Computed values

| Crystal | Space group | System | Theory | Remark | ¹⁹⁹Hg isotropic hyperfine coupling constant A_iso [MHz] | Anisotropic ¹⁹⁹Hg hyperfine constant b (A∥ = a + 2b) [MHz] |
|---|---|---|---|---|---|---|
| 4H-silicon carbide | P63mc | substitutional Hg on the Si site, 4H polytype, charge -1, spin 1/2, on the hexagonal site of Si, about C1 symmetry, nucleus: Hg with 4 C at 2.15 to 2.22 Å, part of the defect, 2.22 Å from the atom with the most spin | PBEsol on HSE06 geometries | the isotropic part lacks core polarization | -308 | 157 |